Simulation summary

intermetallic Sc<sub>2</sub>MnRh<sub>3</sub> (space group Cmmm, No. 65) by HSE06 → N(E) within ~0.2 eV of E<sub>F</sub> 0.256 states/eV per atom, degree of spin polarisation around E<sub>F</sub> -6.22 %, maximum site-projected spin moment 4.330 Bohr magnetons
intermetallic CoCu<sub>4</sub>, (0001) thin film, ≈10-Å-thick layer, film plane {111} in the underlying cubic frame, outermost Cu exchanged for Ru by LDA (VWN) → N(E) within ~0.2 eV of E<sub>F</sub> 1.269 states/eV per atom, degree of spin polarisation around E<sub>F</sub> -12.31 %, maximum site-projected spin moment 1.609 Bohr magnetons
intermetallic BaPtIn<sub>2</sub> (space group Cmcm, No. 63) by MVS → N(E) within ~0.2 eV of E<sub>F</sub> 0.436 states/eV per atom
Sc5ZrP6 (space group C2/m), (010) surface, 5.6 Å film by PBEsol → N(E) within ~0.2 eV of E<sub>F</sub> 0.476 states/eV per atom
intermetallic Ir<sub>2</sub>Ni<sub>5</sub>Ga (space group Fmmm, No. 69), (110) surface plane, thickness t = 6.3 Å by r²SCAN → N(E) within ~0.2 eV of E<sub>F</sub> 0.827 states/eV per atom, degree of spin polarisation around E<sub>F</sub> -34.60 %, maximum site-projected spin moment 0.811 Bohr magnetons
titanium niobium oxide TiNbO<sub>4</sub> (space group Pmma, No. 51), (100) surface plane, thickness t = 7.8 Å by r2SCAN+D3(BJ) → N(E) within ~0.2 eV of E<sub>F</sub> 0.172 states/eV per atom, degree of spin polarisation around E<sub>F</sub> 99.63 %, maximum site-projected spin moment 0.471 Bohr magnetons
intermetallic TaV<sub>2</sub>Fe<sub>3</sub> (space group P4/mmm, No. 123), (101) surface plane, thickness t = 10.7 Å by r2SCAN+rVV10 → N(E) within ~0.2 eV of E<sub>F</sub> 0.587 states/eV per atom
ruthenium iridium silicide RuIr<sub>2</sub>Si<sub>2</sub> (space group P-3m1, No. 164), (10-11) surface plane, thickness t = 11.4 Å by r2SCAN+SOC → N(E) within ~0.2 eV of E<sub>F</sub> 0.564 states/eV per atom
Sr2AgGa (space group P4/mmm), (110) surface, 10.8 Å film by HSE06 (remark: doubtful) → N(E) within ~0.2 eV of E<sub>F</sub> 0.503 states/eV per atom
rhombohedral CaC<sub>6</sub>, (10-10) surface plane, thickness t = 3.7 Å by r2SCAN+D3(BJ) → N(E) within ~0.2 eV of E<sub>F</sub> 0.098 states/eV per atom
molybdenum nickel boride MoNiB<sub>2</sub> (space group P2<sub>1</sub>/m, No. 11), (010) surface plane, thickness t = 12.1 Å by PBEsol → N(E) within ~0.2 eV of E<sub>F</sub> 0.390 states/eV per atom
NiSn2 (space group Pnma), (010) surface, 6.0 Å film by r²SCAN (remark: doubtful) → N(E) within ~0.2 eV of E<sub>F</sub> 0.645 states/eV per atom
intermetallic HfZrMoIr (space group F-43m, No. 216), (110) surface plane, thickness t = 9.2 Å by PBEsol → N(E) within ~0.2 eV of E<sub>F</sub> 1.066 states/eV per atom
intermetallic LaNi<sub>2</sub>Ga, (10-10) thin film, ~11 Å thick, indexed on the ordered crystal's axes, outermost La replaced by Lu by r²SCAN → N(E) within ~0.2 eV of E<sub>F</sub> 0.735 states/eV per atom
Ca3Pt2Au (space group Cmmm) by PBEsol → N(E) within ~0.2 eV of E<sub>F</sub> 0.309 states/eV per atom
tungsten boride W<sub>4</sub>B<sub>3</sub>, (010) thin film, ~8 Å thick by HSE06 → N(E) within ~0.2 eV of E<sub>F</sub> 0.417 states/eV per atom
intermetallic ScAgZn<sub>2</sub> (space group F-43m, No. 216), (110) surface plane, thickness t = 4.5 Å by HSE03 (remark: doubtful) → N(E) within ~0.2 eV of E<sub>F</sub> 0.415 states/eV per atom
chromium palladium carbide Cr<sub>2</sub>Pd<sub>2</sub>C, (10-11) thin film, ~7 Å thick, indexed on the ordered crystal's axes, outermost Cr replaced by Ti by HSEsol → N(E) within ~0.2 eV of E<sub>F</sub> 0.531 states/eV per atom
rock-salt zirconium nitride, (001) surface plane, thickness t = 15.9 Å by LDA → N(E) within ~0.2 eV of E<sub>F</sub> 0.339 states/eV per atom
intermetallic Mg<sub>2</sub>Sc<sub>3</sub>Ni<sub>2</sub>, (110) thin film, roughly 11 angstroms thick, using the ordered phase's crystallographic axes by HSEsol → N(E) within ~0.2 eV of E<sub>F</sub> 0.598 states/eV per atom, degree of spin polarisation around E<sub>F</sub> 14.79 %, maximum site-projected spin moment 0.644 Bohr magnetons
intermetallic Pt<sub>3</sub>Zn<sub>2</sub>, (0001) thin film, ≈11-Å-thick layer, film plane {111} in the underlying cubic frame by LDA+SOC → N(E) within ~0.2 eV of E<sub>F</sub> 0.540 states/eV per atom
intermetallic Nb<sub>4</sub>Mo<sub>3</sub>Cr (space group P4/mmm, No. 123), (110) surface plane, thickness t = 4.5 Å by SOGGA → N(E) within ~0.2 eV of E<sub>F</sub> 1.396 states/eV per atom, degree of spin polarisation around E<sub>F</sub> -2.23 %, maximum site-projected spin moment 1.394 Bohr magnetons
intermetallic ScAu<sub>5</sub> (space group P-62m, No. 189), (10-10) surface plane, thickness t = 4.3 Å by SG4 (remark: doubtful) → N(E) within ~0.2 eV of E<sub>F</sub> 0.606 states/eV per atom
Fe8N (space group I4/mmm) by HSE06 → N(E) within ~0.2 eV of E<sub>F</sub> 0.349 states/eV per atom, degree of spin polarisation around E<sub>F</sub> -30.20 %, maximum site-projected spin moment 3.080 Bohr magnetons; vs experiment: ordered moment = 2.8 μB (α'', powder, for Fe, 298 K, average over Fe sites, approximate, neutron diffraction)